With DFT (PBEsol), we obtain for interstitial F at the coincidence interface of tetragonal MoSi2(110) with O-terminated α-quartz SiO2(0001) (solute coverage 1 atom per 1.59 nm², 9:7 coincidence cell, 19° rotation, SiO₂ strained 4.4% and 4%) (remark: not checked against measurements; an idealized interface, with no sites tried inside the SiO2; the partner has distorted) a ΔE_seg for the preferred segregation site, vs an interstitial site in bulk MoSi₂ (<0 = bound) of -6.64 eV.

Calculations on the aqueous conversion of [Sc(C2O4)2(H2O)3]⁻ (pentagonal bipyramidal, singlet, ligand bound by 4 carboxyl O) to [Sc(C2O4)2(H2O)4]⁻ (dodecahedral, singlet, ligand bound by 4 carboxyl O) (balanced by liquid water; ligand, in any protonation state: oxalate) with r2SCAN-D4/SMD//B3LYP-D4 with no outer waters (remark: not checked against measurements) yield a ΔG° at 25 °C of 18.4 kJ mol⁻¹.

Calculations on an ordered monolayer of the thiol C6H6S (R-SH → RS* + H*, R = phenyl, H* on a surface anion) on pristine m-ZrO₂(001) with optB88-vdW on rev-vdW-DF2 geometries (remark: this kind of calculation missed its lab check) yield a most favorable packing density by energy per molecule (2.48 or 3.73) of 2.48 molecules/nm².

With HSE06 on r2SCAN geometries, we obtain for an O atom (bonded to 2 Ga and 2 Zn; 3.40 Å from the defect) at interstitial H (charge +1; as a hydroxyl; nearest metals Zn at 2.4 Å, Ga at 2.4 Å, Ga at 2.5 Å, Zn at 2.6 Å and Ga at 2.7 Å) in amorphous Ga-Zn-O with Ga:Zn = 2:1 (remark: such values missed their lab check; a learned potential made the glass) a C_Q(¹⁷O) of -2.71 MHz.

Calculations on an O atom (bonded to 3 Si at 1.74 to 1.97 Å; 2.3 Å from the defect's centre; 1.4 Å into the amorphous SiO2 from the interface at the N face (000-1) of GaN) at an O vacancy (charge 0; 2.7 Å into the amorphous SiO2 from the interface at the N face (000-1) of GaN) in a stack of SiO₂ on polar GaN surfaces with HSE06 ΔSCF (remark: atoms' shifts narrowly missed their lab check; one small model of the interface) yield a ΔEB(O 1s) relative to the same atom in the defect-free system of 1.26 eV.

Calculations on Al substituting for Ge complexed with F substituting for O (Al(Ge)–F(O)) in quartz-type GeO₂ (charge -1, spin 1/2, about C1 symmetry, nucleus: O with 1 Ge at 1.71 Å and 1 Al at 1.74 Å, 3.23 Å from the atom with the most spin) with PBEsol on HSE06 geometries (remark: this charge is never the stable one) yield a ¹⁷O A_iso of -25.7 MHz, an A_dip(¹⁷O) (A∥ = A_iso + 2A_dip) of -0.83 MHz, a ¹⁷O NQCC of -6.61 MHz and a site spin magnetisation (Voronoi-cell integration) of 0.019 electrons.

With RPBE on rescaled r2SCAN geometries, we obtain for a free-standing 0.76 nm diameter [100] nanowire of TaC in Fm-3m (18 atoms per repeat, as Ta9C9, 300 K, current along the wire) (remark: not checked against measurements) a ballistic quantum conductance at ΔEF = -0.2 eV of 5.45 G₀, a ballistic quantum conductance at ΔEF = -0.1 eV of 5.79 G₀, a ballistic quantum conductance at ΔEF = +0.1 eV of 5.00 G₀ and a ballistic quantum conductance at ΔEF = +0.2 eV of 5.00 G₀.

Calculations on an added Sn atom in TiSi2 in Cmcm (having taken the site of one Si, which it pushed off) with DFT (r2SCAN) yield an atomic magnetic moment of tin of 0 μB, a defect relaxation volume of 30.4 Å^3, a shortest Sn-Si interatomic distance of 2.57 angstrom and a shortest Sn-Ti interatomic distance of 2.67 angstrom.

Calculations on F on O's site next to interstitial H in wurtzite BeO in P63mc (charge 0, Cs symmetry, local vibrational mode: the 3rd highest of 3, a bend or wag of H across its bonds to Be and Be) with HSE06 at r2SCAN's lattice yield a harmonic vibrational frequency of 1242 cm^-1.

Calculations on the band of the rock of CH3 bonded to Si (the higher in wavenumber of 2 such; 3 modes per cell) at the reacting site after the step SiMe3(NMe2) → SiMe3* + NMe2* on clean Cu(100) surface (in-plane cell area of 1.0 nm²) with r2SCAN+rVV10 (remark: not checked against measurements; the product may have lower forms) yield an infrared band strength per cell for out-of-plane polarisation of 52 km/mol.

With finite-field PBEsol, we obtain for those unreacted O-H bonds that were held in place (5 per cell) around the step O-H* + Si(nPr)Cl3 → O-Si(nPr)Cl2* + HCl on α-cristobalite SiO2(101) with 4.9 single silanols per nm² (1.6 nm² cell) (remark: not checked against measurements; each bond is taken as a local mode) a total stretching-mode intensity IIR before the reaction step (surface-normal field) of 35 km/mol.

With BEEF-vdW on rescaled rev-vdW-DF2 geometries, we obtain for oxygen interstitial in the subsurface region of Mo₃Si(110) (Si-terminated) (least strongly bound atom of the O adlayer (10.3 nm⁻², 7 per cell), lowest-energy site at a depth of up to 2.15 Å, other adatoms remaining on the surface) (remark: the same calculation in rev-vdW-DF2 missed its lab check on pure metals; metastable, as a structure with another adatom moved lies over 1 eV lower) a relative energy vs. surface O of 2.09 eV.